r2SCAN+rVV10 predicts that the (311) surface of α-Sn in Fd-3m (7.9 Å film, hydrogen-capped) (remark: doubtful: it includes the strain energy of another functional's geometry) has a surface energy γ relative to the bulk crystal and gas-phase H2 of 0.684 J/m². DFT-PBEsol predicts that the (110) surface of V2NiCu in P4/mmm (7.0 Å film) has a γ_surf of 2.67 J/m². DFT-HSE06 predicts that CuAgB2F10 in No. 75 has a computed energy gap of 0.00 eV. DFT-r2SCAN gives the (001) face of NbNiB2 in No. 62 (t_film = 8.1 Å) a γ_surf of 3.09 J/m². DFT-r2SCAN gives Sn replacing Al in WFe4Al in No. 216 (1/4 substitution) a density of states N(E) averaged over approximately E_F ± 0.4 eV of 0.600 states/eV per atom, a spin polarisation near the Fermi level of 17.66 % and a largest local magnetic moment (spin contribution) of 2.452 μB. vdW-DF-C09 predicts that the (100) face of HfNb2Ga2 in No. 127 (t_film = 14.0 Å) has an electron work function of 3.74 eV. DFT-PBEsol predicts that GeBi3O7 in No. 20 has a volume of 13.6 Å^3/atom. DFT-PBEsol gives a neutral Te vacancy in Ba2AgCuTe2F2 in No. 115 (relative to the pure elements, supercell of 32 atoms) an E_form of 1.71 eV. DFT-PBEsol gives the (110) surface of Ta3Si in I-4 (14.4 Å film) a γ_surf of 2.63 J/m². DFT-HSE06 predicts that a neutral Mo antisite on the Li site in Li2MoOF5 in No. 8 (supercell size: 27 atoms) has a computed energy gap between occupied and unoccupied states of 0.189 eV, a M_tot per cell of 6 μB and a largest local magnetic moment (spin contribution) of 2.506 μB. DFT-HSE06 predicts that a neutral Fe vacancy (13-fold site) in Fe6BGe2 in No. 189 (supercell size: 27 atoms) has a density of states N(E) averaged over approximately E_F ± 0.4 eV of 0.315 states/eV per atom, a spin polarisation near the Fermi level of -35.84 %, a M_tot per cell of 41.73 μB and a largest local magnetic moment (spin contribution) of 2.788 μB. DFT-PBEsol predicts that a neutral Ge antisite on the Sn site in SnGe3Te4 in No. 160 (supercell size: 32 atoms) has a computed energy gap between occupied and unoccupied states of 0.078 eV. DFT-r2SCAN gives TaNb4Se4 in No. 87 an E_f of -0.77 eV atom⁻¹. DFT-PBEsol predicts that YMn2Si in No. 160 has a density of states N(E) averaged over approximately E_F ± 0.4 eV of 0.831 states/eV per atom. DFT (LDA) predicts that a neutral S vacancy (next to 1 Co and 3 Ni) in FeCoNi4S8 in I-4m2 (28-atom cell) has a density of states N(E) averaged over approximately E_F ± 0.4 eV of 0.621 states/eV per atom. DFT-r2SCAN predicts that a neutral Hf-on-Ti antisite in HfNbTi2O8 in Immm (36-atom cell) has a density of states N(E) averaged over approximately E_F ± 0.4 eV of 0.280 states/eV per atom, a spin polarisation near the Fermi level of 64.66 %, a M_tot per cell of 2.991 μB and a largest local magnetic moment (spin contribution) of 0.380 μB. DFT-PBEsol predicts that the (101) face of Zr2Ge in No. 140 (t_film = 10.4 Å) has a γ_surf of 2.05 J/m². DFT-r2SCAN gives YAgAl4Ge2 in No. 166 a density of states N(E) averaged over approximately E_F ± 0.4 eV of 0.206 states/eV per atom. TASK predicts that Zn4SSePoTe in No. 82 has a computed energy gap of 1.90 eV. PET-OMat-S (machine-learned potential) predicts that gersdorffite-Pca21 (NiAsS) has a bulk modulus B of 108 GPa. DFT-HSE06 gives the (110) face of Ti3Ir in No. 225 (t_film = 8.8 Å) (remark: doubtful: it includes the strain energy of another functional's geometry) a γ_surf of 2.09 J/m². DFT-PBEsol predicts that the (0001) face of Ca3Sn in No. 194 (t_film = 5.6 Å) has a computed energy gap of 0.00 eV. SevenNet-0 (machine-learned potential) predicts that Zn replacing Ga (site 1 of 2) in SrGa4O7 in No. 15 (1/8 substitution) has a substitutional energy of 2.70 eV. DFT-r2SCAN gives Cd replacing Na in Na2Ba2UO2S4 in No. 2 (with 25% cadmium) a M_tot per cell of 1 μB and a largest local magnetic moment (spin contribution) of 0.838 μB.